When Fe5Co in #2 is calculated with HISS, the magnetic moment per atom is 2.7 Bohr magnetons per atom. We ran TM on Nb15Ru in Pm-3m and found that its DOS near EF (about ±0.4 eV) is 1.247 states/eV per atom. We ran LDA on Nb6WCN6 in #156 and found that its DOS near EF (about ±0.4 eV) is 0.172 states/eV per atom. We ran PBEsol on the (010) Ba2SrIn2As4 surface in #12 (thickness t = 6.5 Å) and found that its mean NN distance is 2.772 Å, its film thickness measured between the outermost atomic centers is 5.547 Å and its separation of the closest pair of atoms is 2.383 Å. We ran PBEsol on Sr2IrO3 in #71 and found that its lowest optical phonon frequency at Γ (imaginary shown as negative) is 113.8 cm-1. When a sheet of InSbTe2 is calculated with v2-sregTM, the WF is 4.0 eV. When PdSiS3 in C2/m is calculated with sX-LDA, the median optical transition energy E_med is 6.199 eV. When K3InBr4 in I4/mmm is calculated with PBEsol, the directionally averaged hole effective mass (harmonic mean) is 0.379 m_e, the Hill shear modulus is 7.62 GPa, the Young's modulus (Voigt–Reuss–Hill average) is 19.88 GPa, the elastic constant C11 is 39.74 GPa, the elastic constant C12 is 5.56 GPa and the elastic constant C13 is 5.66 GPa. We ran PET-OMat-S (machine-learned potential) on a neutral C interstitial in WCrCo2 in P4/mmm (32-atom cell, from the pure elements) and found that its formation enthalpy is -0.1 eV. We ran HISS on layered perovskite Sr2RuO4 and found that its DOS near EF (about ±0.4 eV) is 0.292 states/eV per atom. We ran PBEsol on Mn4CuAl5 in #123 and found that its elastic constant C13 is 117.2 GPa, its elastic constant C33 is 154.1 GPa, its elastic constant C44 is 126.1 GPa, its maximum spin magnetic moment on a single atom is 2.268 μ_B, its Hill-averaged Poisson ratio is 0.258 and its speed of sound (longitudinal, polycrystalline) is 6.822 km s⁻¹. We ran PBEsol on a Sn atom occupying a Cr lattice site (Sn(Cr)) (8-fold site) in Cr4VTe8 in #164 (1 in every 8 substituted) and found that its DOS near EF (about ±0.4 eV) is 0.578 states/eV per atom, its spin polarisation in the vicinity of the Fermi level is 58.93 %, its total spin moment ms of the cell is 22.84 μ_B and its maximum spin magnetic moment on a single atom is 2.933 μ_B. When Pb2MgGeSe3S in #25 is calculated with PBEsol (remark: doubtful: the gap is so narrow that the bands may be crossed or inverted), the calculated energy band gap is 0.1 eV. We ran HSE06 on the (11-20) GaB3N3P surface in #156 (thickness t = 7.2 Å) and found that its mean NN distance is 1.588 Å, its film thickness measured between the outermost atomic centers is 6.567 Å and its separation of the closest pair of atoms is 1.412 Å. We ran r2SCAN on V11Ru in #12 and found that its DOS near EF (about ±0.4 eV) is 1.296 states/eV per atom. When TaNbNi2 in Imma is calculated with PBEsol, the volume is 14 Å3/atom. We ran PBEsol+D3 on the (100) MgCd2S2Se surface in #44 (thickness t = 10.4 Å) and found that its EA is 4.2 eV. We ran rev-vdW-DF2 on a Cd atom occupying a Cu lattice site (CdCu) (site 1 of 2) in Ti2IrNiCu2Al2 in #115 (1 in every 8 substituted) (remark: doubtful: it includes the strain energy of another functional's geometry) and found that its ΔE_sub is 1.4 eV. When the (110) surface of SrNiIn4 in Cmcm (8.6 Å film) is calculated with SOGGA, the DOS near EF (about ±0.2 eV) is 0.662 states/eV per atom. When the (111) surface of Ni6Zn2N in Fm-3m (12.5 Å film) is calculated with HSE06, the calculated energy band gap is 0.0 eV. When a neutral Sb self-interstitial (Sb(i)) in La3Sb2S in #164 (24-atom simulation cell) is calculated with r2SCAN (remark: doubtful: the average over energy may be far from the value at the Fermi level itself, and can even change the other way), the DOS near EF (about ±0.4 eV) is 0.263 states/eV per atom. We ran PBEsol on an Ag atom occupying an In lattice site (AgIn) (site 1 of 4) in RhIn5 in #51 (1 in every 20 substituted) and found that its DOS near EF (about ±0.4 eV) is 0.372 states/eV per atom. We ran MACE-MPA-0 (machine-learned potential) on Mg4Pt2GaSi in #187 and found that its Hill shear modulus is 51.67 GPa, its Young's modulus (Voigt–Reuss–Hill average) is 131.3 GPa, its elastic constant C11 is 179.7 GPa, its elastic constant C12 is 93.64 GPa, its elastic constant C13 is 33.90 GPa and its elastic constant C33 is 183.1 GPa. We ran r2SCAN on the (11-20) surface of wurtzite GaP in P63mc (3.8 Å film) and found that its surface energy per unit area is 0.7 J m-2. In experiments on GaP (F-43m), the surface energy is 2 J/m² (single crystal, (111) face, indentation bend fracture). We ran r2SCAN+rVV10 on a neutral Ca vacancy (VCa) in Ca2HgI4 in #166 (28-atom supercell, referenced to the pure elements) and found that its formation enthalpy is 5.6 eV. We ran HSEsol on a neutral Ge vacancy (VGe) (site 8 of 8) in ordered Sn0.4375Si0.0625Ge0.5 in #8 (48-atom simulation cell) (remark: doubtful: a label or description may not fit the structure that was computed) and found that its DOS near EF (about ±0.4 eV) is 0.131 states/eV per atom. When a Ti atom occupying a vanadium lattice site (Ti(V)) in VWMoMn in #216 (1 in every 8 substituted) is calculated with r2SCAN (remark: doubtful: the moment doesn't fit the electron count, so bands are partly filled on this k-mesh), the total spin moment ms of the cell is 4.346 μ_B and the maximum spin magnetic moment on a single atom is 2.475 μ_B. When the (10-10) Hf5In surface in #189 (thickness t = 4.7 Å) is calculated with PBEsol, the DOS near EF (about ±0.2 eV) is 1.831 states/eV per atom. When a Bi atom occupying a Se lattice site (BiSe) in Ag2HgGeS2Se2 in #42 (1 in every 8 substituted) is calculated with AM05 (remark: doubtful: it includes the strain energy of another functional's geometry), the ΔE_sub is 1.2 eV. When Ga substituting for Ge in Cu2ZnGeTe4 in I-42m (1 in 5) is calculated with BEEF-vdW, the calculated energy gap between occupied and unoccupied states is 0.000 eV. We ran MS-PBEl on a Sn atom occupying a Ge lattice site (SnGe) (4-fold site) in La2Rh4ZnGe3 in #21 (1 in every 9 substituted) and found that its DOS near EF (about ±0.4 eV) is 0.588 states/eV per atom. When a Se atom occupying a S lattice site (SeS) in RbCrS2O8 in #147 (1 in every 6 substituted) is calculated with r2SCAN+rVV10, the total spin moment ms of the cell is 9 μ_B and the maximum spin magnetic moment on a single atom is 2.554 μ_B.